Computed values

Within transition-state theory on rev-vdW-DF2//r2SCAN+rVV10 (no better than guessing on published processes), the initial uptake of Si2Cl6 with no inhibitor on Si(100)-(2×1), with one H on each dimer atom versus methylated amorphous SiO2 (a model of SiOCH), with 2.8 Si-CH3 and 1.4 OH per nm² (under 10 Pa of precursor) (remark: this method missed its lab check on sticking probabilities; first steps on ideal surfaces, not a film's selectivity; one patch of a glass that a learned potential made; the limits are for a further step that takes 1 s or no time; the slab may have a lower form; this approach missed its lab check on selectivity) is found to have a lower-limit uptake-rate ratio of hydrogen-passivated silicon to SiOCH at 250 °C (log10 scale) of -7.6, a lower-limit uptake-rate ratio of hydrogen-passivated silicon to SiOCH at 400 °C (log10 scale) of -5.6, a lower-limit uptake-rate ratio of hydrogen-passivated silicon to SiOCH at 550 °C (log10 scale) of -4.4, an upper bound on log₁₀[r<sub>uptake</sub>(H-terminated Si)/r<sub>uptake</sub>(SiOCH)] at T = 250 °C of -4.5, an upper bound on log₁₀[r<sub>uptake</sub>(H-terminated Si)/r<sub>uptake</sub>(SiOCH)] at T = 400 °C of -3.2 and an upper bound on log₁₀[r<sub>uptake</sub>(H-terminated Si)/r<sub>uptake</sub>(SiOCH)] at T = 550 °C of -2.4.